According to PET-OMat-S (machine-learned potential), Sc₄PdCu₂Ga in R3̄m, no. 166 (remark: without LO-TO splitting) has a highest Γ-point phonon frequency of 230 cm^-1.

At the PBEsol level, InGa2AsSb2 in Cm (remark: without LO-TO splitting) shows a highest Γ-point phonon frequency of 249 cm^-1.